Computed values

Crystal	System	Theory	Remark	out-of-plane dipole change per cell at the transition state (relative to the surface before reaction, positive outwards) [e Å]	Dipole moment change Δμz per cell (z pointing out of the surface, after minus before the step, any volatile product removed) [e Å]
amorphous SiO2 with 4.1 F per nm²	etch step (*O)SiF3 + *Si-F → *O-*Si + SiF4(g) (SiF4 leaving, with a neighbour's F; once the site has reacted with 2 HF), at the Si that starts bonded to F at 1.56, F at 1.57, F at 1.57 and O at 1.60 Å, whose 1.60 Å bond breaks, 1.45 nm² cell	r²SCAN+rVV10	one patch of a glass that a learned potential made; one site of one small amorphous model; the surface is metastable, as it has a lower form	-0.13	0.04